Computed values

[PET-OMAD-S (machine-learned potential)] TiTa₂C₃ [Immm], (001) face, 9.4 Å film: surface energy per unit area = 3.99 J m⁻²
[PET-OMat-S (machine-learned potential)] ZnAuLa₂ [P4/mmm], (110) face, 10.7 Å film: surface energy per unit area = 0.64 J m⁻²
[PBEsol] RuNiAl3 [I4mm], (100) surface, 10.7 Å film: surface energy per unit area = 2.51 J m⁻²
[WC] TaTiC₂ [R3̄m], (112̄0) face, 4.6 Å film (remark: doubtful: it includes the strain energy of another functional's geometry): surface energy per unit area = 4.07 J m⁻²
[optB86b-vdW] rutile TiO2 [P42/mnm], (100) surface, 9.2 Å film (remark: doubtful: it includes the strain energy of another functional's geometry): surface energy per unit area = 1.04 J m⁻²; vs experiment: TiO2 (rutile, P42/mnm): mean surface energy = 2.2 J/m² (calorimetry)
[PBE] příbramite (copper antimony diselenide), (010) face, 4.0 Å film: surface energy per unit area = 0.12 J m⁻²
[PET-OMat-S (machine-learned potential)] CsCl-type SiCo [Pm-3m], (110) surface, 13.8 Å film: surface energy per unit area = 0.82 J m⁻²
[PBE] ordered NiGe₀.₅Si₀.₅ [Pmc2₁], (010) face, 11.2 Å film (remark: doubtful: it includes the strain energy of another functional's geometry): surface energy per unit area = 2.05 J m⁻²
[SevenNet-l3i5 (machine-learned potential)] Th3B2C3 [P2/m], (110) surface, 10.4 Å film: surface energy per unit area = 0.83 J m⁻²
[PET-OMAD-S (machine-learned potential)] Al₃NAs₂ [I4̄m2], (100) face, 5.6 Å film: surface energy per unit area = 0.84 J m⁻²
[PBEsol] PtPdGeSi [Pmn2₁], (100) face, 7.1 Å film: surface energy per unit area = 1.54 J m⁻²
[PET-OMat-S (machine-learned potential)] C40 chromium disilicide, (0001) face, 4.2 Å film: surface energy per unit area = 1.79 J m⁻²
[LDA] ZrTiSi2 [Pmn21], (100) surface, 7.4 Å film (remark: doubtful: it includes the strain energy of another functional's geometry): surface energy per unit area = 2.18 J m⁻²
[RPBE] CoMo₂S₄ [C2/m], (100) face, 11.3 Å film (remark: doubtful: it includes the strain energy of another functional's geometry): surface energy per unit area = 2.17 J m⁻²
[PBEsol] wurtzite cadmium selenide [P6₃mc], (112̄0) face, 6.5 Å film: surface energy per unit area = 0.33 J m⁻²
[MACE-MPA-0 (machine-learned potential)] ZrGeTe [P4/nmm], (100) face, 3.8 Å film: surface energy per unit area = 0.68 J m⁻²